DFT results

When the reaction Si-O + HBr → Si-Br + H-O of one molecule with one Si-O bond in amorphous SiO2 of ordinary density, built by bond switching (at one 1.6 Å bond picked as typical, with the attacked Si bonded to 4 O, and the leaving O to 2 Si at an angle of 155° to the bond) is calculated with rev-vdW-DF2 on r2SCAN+rVV10 geometries (remark: the same calculation in r2SCAN+rVV10 missed its lab check on reaction energies; the glass is a bond-switching model; the attacked bond doesn't fully break), the product-state energy with the free molecule plus empty glass as the zero of energy (negative = more stable) is 1.45 eV.

We ran rev-vdW-DF2 on NH3* → NH2* + H* on the Al-terminated NiAl(100) surface (remark: not checked against measurements) and found that its surface reaction energy ΔE, each adsorbate in its own cell is -0.99 eV.

We ran rev-vdW-DF2 on the SiHCl3* → SiHCl2* + Cl* step on CsCl-type RuSi(110) with Ru/Si termination and a PF3 precoverage of 3.1 nm⁻² (simulation cell of 0.97 nm² in the surface plane) (remark: not checked against measurements) and found that its surface reaction energy ΔE, each adsorbate in its own cell is -0.68 eV.

We ran RPBE//rev-vdW-DF2 on the Langmuir–Hinshelwood step N2H4* + Cl* → NH2NH* + HCl* on the (321) surface of Mo precovered with 7.2 Cl per nm² (simulation cell of 1.11 nm² in the surface plane) (remark: not checked against measurements) and found that its surface reaction energy ΔE, each adsorbate in its own cell is 1.28 eV.

When the reaction La-O + H2S → La-SH + H-O of one molecule with one La-O bond in amorphous La2Si2O7 (lowest found in a search over such bonds) is calculated with r2SCAN on r2SCAN+rVV10 geometries (remark: the same calculation in r2SCAN+rVV10 missed its lab check on reaction energies; a learned potential made the glass; the search is unsure in glasses with a metal; the attacked bond doesn't fully break), the product-state energy with the free molecule plus empty glass as the zero of energy (negative = more stable) is -0.77 eV.

We ran rev-vdW-DF2 on the dissociation of adsorbed HCOOH into adsorbed HCOO and H on Ir(111) with 1.9 preadsorbed Cp ligands per nm² (simulation cell of 1.61 nm² in the surface plane) (remark: not checked against measurements; the layer has a lower arrangement that the search missed) and found that its surface reaction energy ΔE, each adsorbate in its own cell is -0.75 eV.

When the reaction Te-O + H2O → Te-OH + H-O of one molecule with one Te-O bond in TeO2 in the amorphous state (for cleavage of one 2.13 Å bond selected for a low transition-state energy, where the attacked Te has 4 O neighbors and the departing O has 2 Te neighbors, with an Te–O–Te angle of 112°) is calculated with r2SCAN on r2SCAN+rVV10 geometries (remark: the same calculation in r2SCAN+rVV10 missed its lab check on reaction energies; a learned potential made the glass), the product-state energy with the free molecule plus empty glass as the zero of energy (negative = more stable) is -0.32 eV.

We ran HSE06-D3(BJ)//r2SCAN+rVV10 on the reaction Cl* + H* → HCl(g) (recombinative desorption) at neighbouring atoms of two dimers in one row (Ge-Cl and Si-H) on otherwise hydrogen-terminated Ge(001) 2x1 surface (2.56 nm² slab cell) (remark: not checked against measurements) and found that its reaction energy to the separated products is 2.67 eV.

When the reaction Mo(N(CH3)2)2* + H* → Mo(N(CH3)2)* + HN(CH3)2* on Mo/Si-terminated tetragonal MoSi2(110) is calculated with rev-vdW-DF2 (remark: this method puts whole depositions too far uphill), the surface reaction energy ΔE, each adsorbate in its own cell is 0.66 eV.

We ran rev-vdW-DF2//r2SCAN+rVV10 on the etch step (*C)2SiH2 + H(g) → (*C)SiH2• + *CH (H• breaking the Si-C back bond, from the C side; once the site has reacted with 1 H2) on 4H-SiC(0001) with a monolayer of H (one on each outermost Si atom) (periodic slab with a lateral area of 0.98 nm²) (remark: not checked against measurements; on the hexagonally stacked one of this polytype's two terraces) and found that its product energy relative to the separated reactants at the best site found is -0.65 eV.

When the etch step (*Ge)GeBr3 → *GeBr + GeBr2(g) (GeBr2 leaving; once the site has reacted with 2 Br2) on Br-terminated Ge(100)-(2×1) (one Br per dimer atom) (periodic slab with a lateral area of 1.28 nm²) is calculated with HSE06-D3(BJ)//r2SCAN+rVV10 (remark: not checked against measurements; includes the strain of a crowded layer; may include the relief of strain in an etched pit; other bonds change too), the ΔE to the adsorbed products, before desorption is -0.59 eV.

When the ligand transfer F* + SOCl2 → Cl* + SOFCl, which hands Cl to a top Ga atom (originally bonded to 5 F) on GaF3(01-12) at its fivefold site (2.01 nm² cell) is calculated with RPBE//r2SCAN+rVV10 (remark: not checked against measurements; the ligand ends on another atom), the ΔE_r from isolated reactants to desorbed products is -0.11 eV and the desorption energy of the gaseous reaction product is -0.85 eV.

We ran RPBE//rev-vdW-DF2 on the reaction TaCp(CO)2* → Ta(CO)2* + (Cp)* on N-terminated ε-TaN(10-11) (remark: this method puts whole depositions too far uphill; a pose with a barely broken bond is lower) and found that its surface reaction energy ΔE, each adsorbate in its own cell is 0.74 eV.

We ran r2SCAN+rVV10 on the etch step *Al + *NH2 + HI(g) → *Al-I + NH3(g) (HI turning NH2 into NH3) on AlN(10-10) with each topmost Al capped by one NH2 and each topmost N by one H (periodic slab with a lateral area of 0.93 nm²) (remark: not checked against measurements) and found that its relative energy of the separated products (separated reactants = 0) is -0.62 eV and its ΔE_rxn (separated reactants → separated products, best site found) is -0.70 eV.

When the decomposition of adsorbed hexafluoroacetylacetonate to adsorbed CF3C(O)CC(CF3)O and adsorbed H on Rh(100) (hfac: hexafluoroacetylacetonate) is calculated with rev-vdW-DF2 (remark: not checked against measurements), the surface reaction energy ΔE, each adsorbate in its own cell is -0.26 eV.

We ran rev-vdW-DF2 on r2SCAN+rVV10 geometries on the reaction Si-O + NH3 → Si-NH2 + H-O of one molecule with one Si-O bond in HfSiO4 in the amorphous state (3-bond average, typical sites) (remark: the same calculation in r2SCAN+rVV10 missed its lab check on reaction energies; a learned potential made the glass; the search is unsure in glasses with a metal; at some sites the attacked bond doesn't fully break; at some sites the search may have missed a lower form) and found that its product-state energy with the free molecule plus empty glass as the zero of energy (negative = more stable) is 0.22 eV.